Simulation summary

formula & space group & system & theory & surface energy [J/m²] \\
\hline
Ba$_{2}$NiTeO$_{6}$ & R$\bar{3}$m & (10$\bar{1}$4) surface, terminated by half a layer of Ba over O & r²SCAN+U & 1.14 \\
Sc$_{4}$SeS$_{2}$ & R$\bar{3}$m & (0001) surface, terminated by Sc over S & DFT-r2SCAN & 1.33 \\
TmRhGe & Pnma & (001) surface, terminated by Tm over Ge & DFT-r2SCAN & 1.76 \\
SrMg$_{3}$Si$_{3}$ & Cmcm & (100) surface, terminated by SrMg$_{3}$Si$_{3}$ over SrMg$_{3}$Si$_{3}$ & DFT-r2SCAN & 1.00 \\
Y3WB7 & Cmcm & (100) surface, ending in Y3WB7 over Y3WB7 & DFT-r2SCAN & 2.64 \\
YAg$_{2}$Si$_{2}$ & I4/mmm & (101) surface, terminated by half a layer of Y over Ag & DFT-r2SCAN & 1.36 \\
CuAl & Pmma & (001) surface, terminated by Cu over Al & DFT-r2SCAN & 0.95 \\
LuZn$_{2}$ & Imma & (001) surface, terminated by 2 Zn over Lu & DFT-r2SCAN & 1.62 \\